Q: What does optB86b-vdW give for Ba1 Sb2 Zn1 (space group No. 139)?
A: The calculated bandgap energy is 0.00 eV.

Task: estimate the DFT-HSE06 result for Co1 Na2 O7 P2 (space group No. 15).
Answer: calculated bandgap energy 4.93 eV

Q: What does DFT-PBE give for B4 Sc1 (space group No. 127)?
A: The calculated bandgap energy is 0.00 eV.

Task: estimate the HSE06 with spin-orbit coupling result for Bi1 K2 Pb2 Sb1 (space group No. 156).
Answer: calculated bandgap energy 0.00 eV

Task: estimate the DFT-r2SCAN result for Bi1 I1 S1 (space group No. 62).
Answer: calculated bandgap energy 2.11 eV
In experiments on Bi1 I1 S1 (orthorhombic, Pnma), the optical gap is 1.61 eV (film, optical absorption spectrum).

Q: What does DFT-HSE06 give for F6 H1 Lu2 Na1 (space group No. 12)?
A: The calculated bandgap energy is 6.91 eV.

Task: estimate the DFT-r2SCAN result for F1 O5 Rb1 Ru2 (space group No. 109).
Answer: calculated bandgap energy 0.30 eV

Q: What does DFT-r2SCAN give for Li2Ca2Mg15 (space group R-3m)?
A: The calculated bandgap energy is 0.00 eV.

Task: estimate the DFT-PBE result for S1 Ta1 W1 (space group No. 129).
Answer: calculated bandgap energy 0.00 eV

Q: What does GW (G₀W₀@r²SCAN) give for Ge1 Hf2 O6 (space group No. 15)?
A: The calculated bandgap energy is 6.13 eV.

Q: What does DFT-HSE06 give for double perovskite Cs2AgInF6?
A: The calculated bandgap energy is 4.14 eV.

Task: estimate the r²SCAN+D3 result for pentahydrite (MgSO4·5H2O).
Answer: calculated bandgap energy 6.15 eV